DFT results

r²SCAN predicts that the Y-Rh-Au compound Y5RhAu9 (I4mm) has a formation energy from the elements of -0.87 eV atom⁻¹.

r2SCAN+rVV10 gives HfNb2Bi (P42/mmc) a formation energy from the elements of -0.04 eV atom⁻¹.

r²SCAN gives MgAl3SiP5 (P1) a formation energy from the elements of -0.65 eV atom⁻¹.

r²SCAN gives ZrMo6S8 (zirconium molybdenum sulfide) (P1) a formation energy from the elements of -0.96 eV atom⁻¹.